First-principles data

## Ni3Sn2Sb2 (C2/m, No. 12), (001)-oriented surface, 10.1 Å film
MACE-MPA-0 (machine-learned potential) results
surface energy σ: 0.59 J m-2

## ordered In0.4Ga0.2Al0.4As (Cm, No. 8), (010)-oriented surface, 8.4 Å film
PET-MAD-S 1.6 (machine-learned potential) results
surface energy σ: 0.67 J m-2

## RuFe2Ni (P4/mmm, No. 123), (110)-oriented surface, 4.2 Å film
r²SCAN results
remark: doubtful: it includes the strain energy of another functional's geometry
surface energy σ: 2.17 J m-2

## Ti2HfCN2 (I4/mmm, No. 139), (110)-oriented surface, 6.6 Å film
r²SCAN results
surface energy σ: 1.39 J m-2

## Al2CS (R3m), (11-20) surface, 8.7 Å film
PET-OMAD-S+D3(BJ) (machine-learned potential) results
surface energy σ: 1.59 J m-2

## Pb3SSeTe (P3m1, No. 156), (11-20)-oriented surface, 8.9 Å film
GGA-PBEsol results
remark: doubtful: it includes the strain energy of another functional's geometry
surface energy σ: 0.33 J m-2

## NaSn2As2 (R-3m, No. 166), (11-20)-oriented surface, 4.1 Å film
r2SCAN+SOC results
remark: doubtful: it includes the strain energy of another functional's geometry
surface energy σ: 0.55 J m-2

## SrZn2Ag (P4/mmm, No. 123), (110)-oriented surface, 12.1 Å film
SevenNet-l3i5 (machine-learned potential) results
surface energy σ: 0.26 J m-2

## HfNbC2 (P4/mmm, No. 123), (110)-oriented surface, 9.1 Å film
LDA results
remark: doubtful: it includes the strain energy of another functional's geometry
surface energy σ: 1.88 J m-2

## KLaHf2O6 (I-42m, No. 121), (100)-oriented surface, 11.4 Å film
GGA-PBEsol results
surface energy σ: 1.17 J m-2

## NbH (I4/mmm, No. 139), (001)-oriented surface, 9.8 Å film
GGA-PBEsol results
surface energy σ: 2.75 J m-2

## rock-salt SnSb, (001)-oriented surface, 15.5 Å film
GGA-PBE results
surface energy σ: 0.27 J m-2